DFT results

AgSbH5F [I4mm] was studied in SevenNet-0 (machine-learned potential) (remark: doubtful: the cell and its end members may not have kept one structure), where its excess enthalpy over a mechanical mixture of Fm3̄m AgSbF₆ and Fm3̄m AgSbH₆ equals 37.40 meV/atom. An isolated sheet of Nb₂CSe₂ [R3̄m] (2 layers) was studied in rev-vdW-DF2, where its cleaving energy equals 0.45 J/m².